| compound | symmetry | case | method | electronic DOS in a window of about ±0.4 eV centered on the Fermi energy [states/eV per atom] |
|---|---|---|---|---|
| SnCuAu<sub>2</sub>Te<sub>4</sub> | I-42m, No. 121 | neutral H<sub>i</sub> defect, simulation box of 32 atoms | r2SCAN meta-GGA | 0.321 |
| CeNiB4 | I4/mmm | - | LDA+U | 0.930 |
| In | I4/mmm | - | DFT-LDA | 0.462 |
| ordered TiNiCuIn<sub>0.5</sub>Al<sub>0.5</sub> | P-4m2, No. 115 | neutral Vac<sub>Ti</sub> defect (8-fold site), simulation box of 32 atoms | DFT-LDA | 0.606 |
| AlIn<sub>2</sub>Hf<sub>9</sub> | P4/mmm, No. 123 | neutral Al<sub>In</sub> defect, simulation box of 24 atoms | AM05 | 0.852 |
| Ta6GaSb | Pm-3 | - | DFT (PBEsol) | 0.970 |
| NiWTi<sub>2</sub> | Fm-3m, No. 225 | - | HISS | 0.364 |
| Ta<sub>5</sub>B<sub>2</sub>Si | Fmmm, No. 69 | - | WC | 0.345 |
| 2H-NbSe<sub>2</sub> | - | Te<sub>Nb</sub> defect, 1-in-8 replacement | r2SCAN meta-GGA | 0.561 |
| AlCu<sub>2</sub>Ti<sub>3</sub> | P4/mmm, No. 123 | neutral Vac<sub>Al</sub> defect, simulation box of 24 atoms | AM05 | 1.248 |
| Co2PtPdSi2 | P4mm | - | r²SCAN+rVV10 | 0.807 |
| Sr2Pt3Zn4In | C222 | Ni substituting for Zn (site 1 of 3), 1 in 12 | BEEF-vdW | 0.456 |
| CsCl-type InRh | Pm-3m, No. 221 | Cd<sub>Rh</sub> defect, 1-in-16 replacement | r2SCAN meta-GGA | 0.505 |
| V<sub>3</sub>Ta<sub>4</sub>C<sub>7</sub> | R-3m, No. 166 | P<sub>C</sub> defect (site 4 of 4), 4.76% P doping | HSE06 hybrid DFT | 0.349 |
| CoTiSi | P-62m, No. 189 | Ni<sub>Co</sub> defect, 1-in-9 replacement | r2SCAN meta-GGA | 0.630 |
| CoPtSe4 | - | neutral Co vacancy in a sheet, 36-atom cell | r²SCAN+rVV10 | 0.411 |
| Ni3Si | Pm-3m | Mo substituting for Si, 1 in 8 | r2SCAN meta-GGA | 0.584 |
| Ti6Pt7Al16 | Fm-3m | Ga substituting for Al (13-fold site), 1 in 16 | r²SCAN+SOC | 0.284 |
| rock-salt InN | - | neutral F<sub>i</sub> defect, simulation box of 32 atoms | DFT (PBEsol) | 0.246 |
| ZnLaSi | I4<sub>1</sub>md, No. 109 | neutral Vac<sub>Si</sub> defect, simulation box of 30 atoms | WC | 0.664 |
| A15 SnV<sub>3</sub> | Pm-3n, No. 223 | Mo<sub>V</sub> defect, 1-in-24 replacement | HSE06 hybrid DFT | 0.826 |
| Ti3VGe4Si4 | C2 | neutral H interstitial, 36-atom cell | DFT-LDA | 0.351 |
| ZnCu<sub>4</sub>Ca<sub>2</sub>Ge<sub>3</sub> | P-4m2, No. 115 | - | r²SCAN+D3(BJ) | 0.368 |
| Hg<sub>3</sub>Ta | Pm-3m, No. 221 | Pb<sub>Hg</sub> defect, 8.33% Pb doping | r2SCAN meta-GGA | 0.318 |